DFT results

When a Zn atom (neighbours O at 1.92, 2.07, 2.07, 2.09 and 2.12 Å; nearest metal Zn at 3.02 Å; 4.39 Å from the defect) at interstitial H (charge 0; as H on metal; nearest metals Zn at 1.8 Å, Ga at 2.0 Å, Zn at 2.7 Å, In at 3.1 Å and Ga at 3.1 Å) in InGaZnO₄ quenched into the amorphous state at 270 K ps⁻¹ is calculated with LAK on r2SCAN geometries (remark: a learned potential made the glass; the structure isn't a minimum in HSE06; the isotropic part lacks core polarization; this form is never the stable one in HSE06), the Fermi contact term a_iso for ⁶⁷Zn is -4.9 MHz, the zinc-67 principal hyperfine parameter A of smallest magnitude is -3.5 MHz, the principal ⁶⁷Zn HFCC (middle in magnitude) is -4.5 MHz and the principal ⁶⁷Zn hyperfine coupling constant of largest magnitude is -6.6 MHz.
When a Zn atom (neighbours O at 1.92, 1.95 and 1.96 Å; nearest metal Zn at 2.53 Å; 2.19 Å from the defect) with the most spin in its sphere at an O vacancy (charge +1; the missing O was bonded to 5 Zn; nearest metals Zn at 2.2 Å, Zn at 2.2 Å, Zn at 2.3 Å, Zn at 2.4 Å and Zn at 2.7 Å) in amorphous Ga-Zn oxide (Ga:Zn = 1:5) is calculated with r²SCAN (remark: not checked against measurements; a learned potential made the glass; it may ionize in a larger cell; the isotropic part lacks core polarization; this form is never the stable one in HSE06), the Fermi contact term a_iso for ⁶⁷Zn is 228 MHz, the zinc-67 principal hyperfine parameter A of smallest magnitude is 218 MHz, the principal ⁶⁷Zn HFCC (middle in magnitude) is 221 MHz and the principal ⁶⁷Zn hyperfine coupling constant of largest magnitude is 245 MHz.
We ran LAK on r2SCAN geometries on a Zn atom (neighbours O at 1.89, 1.95, 1.97 and 1.99 Å; nearest metal In at 2.88 Å; 6.0 Å from the defect) at an O vacancy holding one H (charge 0; as H on metal; the missing O was bonded to 1 Ga and 3 Zn; nearest metals Zn at 1.5 Å, Ga at 2.1 Å, Zn at 2.6 Å, Zn at 3.1 Å and Ga at 3.2 Å) in In-Ga-Zn oxide (amorphous, 1:3:6 metal atomic ratio) (remark: not checked against measurements; a learned potential made the glass; the isotropic part lacks core polarization; this form is never the stable one in HSE06) and found that its Fermi contact term a_iso for ⁶⁷Zn is 9.8 MHz, its zinc-67 principal hyperfine parameter A of smallest magnitude is 8.9 MHz, its principal ⁶⁷Zn HFCC (middle in magnitude) is 9.2 MHz and its principal ⁶⁷Zn hyperfine coupling constant of largest magnitude is 11.4 MHz.